Simulation summary

Within r2SCAN, C3Fe17Pr2 [R-3m, rhombohedral] is found to have a states at the Fermi level per eV per atom of its element (Pr 5d) of 0.47, a states at the Fermi level per eV per atom of its element (Fe 3d) of 0.36 and a states at the Fermi level per eV per atom of its element (C 2p) of 0.51.